DFT results

Q: What does PBEsol give for cubic BaAg$_{5}$ [F$\bar{4}$3m]?
A: The K$_{0}$ is 71 GPa.

Task: estimate the HSE06 result for orthorhombic LaYPt$_{2}$ [Amm2] ((001)-plane biaxial strain: +1.6%).
Answer: lowest optical-branch frequency at the BZ center (negative for an imaginary mode) 63.13 cm⁻¹

Task: estimate the BEEF-vdW result for hexagonal trinickel nitride (Ni$_{3}$N) [P6$_{3}$22] ((10$\bar{1}$0)-plane biaxial strain: -1.2%).
Answer: mean density of states in a window of roughly ±0.2 eV centred on E$_{F}$ 0.633 states/eV per atom, energy relative to the unstrained structure 2.343 meV/atom and mean in-plane normal stress in the tension-positive convention -3.183 GPa

Task: estimate the r2SCAN result for tetragonal ScNbMoGa [P4mm].
Answer: average volume per atom 18 A^3/atom

Q: What does OFR2 give for trigonal TiMo$_{3}$S$_{4}$Te$_{4}$ [P3m1] (uniaxially strained by +0.5% along [11$\bar{2}$0])?
A: The calculated VBM–CBM gap is 0.0 eV.

Task: estimate the LDA result for orthorhombic HfZr$_{2}$Pt$_{3}$Ga$_{3}$ [Amm2].
Answer: mean density of states in a window of roughly ±0.2 eV centred on E$_{F}$ 0.264 states/eV per atom

Q: What does LDA give for orthorhombic LaScNiCu [Amm2] (in the LaYNiCu lattice) (remark: doubtful)?
A: The mean carrier speed at the Fermi energy is 2.845 10⁵ m/s.

Task: estimate the HISS result for Ag2CdI4 [I-42m] (-1.2% biaxial strain in the (100) plane).
Answer: calculated VBM–CBM gap 3.4 eV

Q: What does PBEsol give for trigonal Ge$_{2}$SnS$_{2}$Se [P3m1]?
A: The average volume per atom is 22 A^3/atom.

Task: estimate the r2SCAN result for Ta3P5 [Cmcm] (+3% biaxial strain in the (010) plane).
Answer: mean density of states in a window of roughly ±0.4 eV centred on E$_{F}$ 0.464 states/eV per atom, energy relative to the unstrained structure 19.63 meV/atom and mean in-plane normal stress in the tension-positive convention 5.301 GPa

Q: What does TPSS give for orthorhombic Sc$_{3}$Bi$_{2}$S [Immm]?
A: The mean density of states in a window of roughly ±0.2 eV centred on E$_{F}$ is 0.432 states/eV per atom.

Task: estimate the SevenNet-l3i5 (machine-learned potential) result for SrLuZn2Ga2 [P-3m1].
Answer: average volume per atom 22 A^3/atom

Task: estimate the r2SCAN result for trigonal Ti$_{2}$VC$_{3}$ [P$\bar{3}$m1].
Answer: ρ$_{0λ}$ along c 11.72 10⁻¹⁶ Ω m²

Task: estimate the r2SCAN result for tetragonal VW$_{2}$Mo$_{5}$ [I4/mmm].
Answer: ρ$_{calc}$ 12.11 g/cm³, mean nearest-neighbour (NN) spacing 2.707 angstrom, lattice parameter a 4.431 angstrom, c-axis lattice parameter 12.55 angstrom and mean distance between the vanadium site and the 8 closest atoms 2.704 angstrom

Q: What does optPBE-vdW give for rhombohedral Cu$_{2}$TeBr$_{6}$ [R$\bar{3}$] (uniaxially strained by -2.4% along [1$\bar{1}$00])?
A: The average volume per atom is 30 A^3/atom.

Q: What does HSE06 give for orthorhombic Ta$_{3}$Ir$_{4}$Cu [Pmmm]?
A: The E$_{f}$ is -0.6 eV atom⁻¹.